DFT results

Nb2CB (space group R-3m, #166), at the lattice parameters of Mo2CB by LDA -> DOS near EF (about ±0.2 eV) 0.369 states/eV per atom, average electron speed at the Fermi level 5.185 10⁵ m/s